DFT results

Within HSE06 on r2SCAN geometries, a Zn atom (bonded to 4 O and 1 H; to 4 O without the defect; 1.94 Å from the defect) at an O vacancy holding one H (charge -1; as H on metal; the missing O was bonded to 1 In, 1 Ga and 2 Zn; nearest metals Zn at 1.6 Å, Zn at 1.9 Å, Ga at 2.2 Å, In at 2.6 Å and Ga at 3.0 Å) in amorphous InGaZnO4 (cooled at 3 K/ps) (remark: such values missed their lab check; a learned potential made the glass; metals trap two of the electrons, and in HSE06 such forms are almost never as stable as charge +1) is found to have a ⁶⁷Zn quadrupole coupling constant (C_Q) of 23.2 MHz.